Simulation summary

DyAuGe (P63mc, hexagonal) by r2SCAN (remark: 4f moments left out) => magnetic moment 0.00 Bohr magnetons per atom
PbGeF8 (P42/m, tetragonal) by r2SCAN => magnetic moment 0.00 Bohr magnetons per atom
Mg2AlSbO6 (R3) by r2SCAN => magnetic moment 0.00 Bohr magnetons per atom
BaHgO2 (R-3m, rhombohedral) by PBE => magnetic moment 0.00 Bohr magnetons per atom
SrZnIn (P63/mmc, hexagonal) by r2SCAN => magnetic moment 0.00 Bohr magnetons per atom
K2PtI6 (P4/mnc, tetragonal) by PBE => magnetic moment 0.00 Bohr magnetons per atom
KNaSiO3 (P31m) by r2SCAN => magnetic moment 0.00 Bohr magnetons per atom
TiVH (P4/nmm, tetragonal) by r2SCAN => magnetic moment 0.00 Bohr magnetons per atom
Ca2Lu2O5 (R-3m, rhombohedral) by r2SCAN => magnetic moment 0.00 Bohr magnetons per atom
Ta2MoCo3 (R-3m, rhombohedral) by PBE => magnetic moment 0.00 Bohr magnetons per atom
K2S3O10 (C2, monoclinic) by r²SCAN+rVV10 => magnetic moment 0.00 Bohr magnetons per atom
C4O2N4S2 (P-1) by r²SCAN+D4 => magnetic moment 0.00 Bohr magnetons per atom
SrMnBi2 (I4/mmm, tetragonal) by PBE => magnetic moment 0.00 Bohr magnetons per atom
KHg2In2 (I4/mmm, tetragonal) by r2SCAN => magnetic moment 0.00 Bohr magnetons per atom
AgTcF7 (C2/c) by r²SCAN+rVV10 => magnetic moment 0.00 Bohr magnetons per atom
Sn (P43212, tetragonal) by r2SCAN => magnetic moment 0.00 Bohr magnetons per atom